DFT results

* monoclinic MgCd₃Zn₂Se₆ [Cm], ε_biax = -0.5% in the (001) plane: AK13 electron band mass 0.23 m_0
* orthorhombic CH₂ClI [Pna2₁], ε_biax = -0.5% in the (001) plane: rVV10 electron band mass 1.19 m_0
* triclinic C₃H₆N₈ [P1̄], under 4 GPa: HSE06+D3(BJ) electron band mass 3.55 m_0
* monoclinic Ga₂B₃N₅ [Cm], ε_biax = +0.75% in the (010) plane: r²SCAN electron band mass 0.44 m_0
* rhombohedral In₅GaAlN₇ [R3m], -0.5% [0001] uniaxial strain: r²SCAN electron band mass 0.13 m_0
* orthorhombic SrBa₃Ti₄O₁₂ [Amm2]: optB88-vdW electron band mass 0.60 m_0
* wurtzite GaAs, sheared by +3.6% between the [0001] and [11̄00] axes: r²SCAN+D4 electron band mass 0.06 m_0 [experiment: unstrained GaAs (phase not stated): electron mass = 0.067 m_e (isotropic)]
* monoclinic C₂H₉N₄Se₄P [Cc]: rVV10 electron band mass 1.28 m_0